Crystal, Symmetry, Case, Method, Result
trigonal RbGaPH, P3m1, -, PBEsol, effective mass of electrons 0.14 mₑ
trigonal SrZrAg₂Zn₂, P3̄m1, -, PBEsol, single-crystal elastic constant C33 80.41 GPa; single-crystal elastic constant C44 12.24 GPa; Drude plasma energy ħω_p averaged over directions 4.066 eV; ab-plane unscreened plasma frequency 4.772 eV; orientation-averaged ρλ product 14.90 10⁻¹⁶ Ω m²; resistivity–mean free path product in the basal plane 11.15 10⁻¹⁶ Ω m²
tetragonal Ta₂Sn, I4/mmm, -, PBEsol, lowest zone-center optical phonon frequency (negative if imaginary) 153.4 cm-1; phonon-limited in-plane resistivity ρ_ab at 300 K 21.46 micro-ohm cm; phonon-limited resistivity along the c axis at 300 K 17.44 micro-ohm cm; total EPC strength λ 0.309; electron MFP at 300 K 8.631 nm
V3TaRu2, P4/mmm, -, PBEsol, E_form -0.20 eV per atom
rhombohedral In₃GaAlSb₅, R3m, "[0001], [11̄00] shear strain component = +4.5%", r2SCAN, lowest zone-center optical phonon frequency (negative if imaginary) 27.41 cm-1
RbCu2VS4, Ama2, -, r2SCAN, lowest zone-center optical phonon frequency (negative if imaginary) 48.49 cm-1
orthorhombic LaZnGa, Ima2, -, PBEsol, B_0 63 GPa
ZrAl2, P6/mmm, -1.5% uniaxial strain along [1-100], WC, electronic density of states near the Fermi level (within about 0.2 eV) 0.387 states/eV per atom; mean carrier speed at the Fermi energy 6.301 10⁵ m/s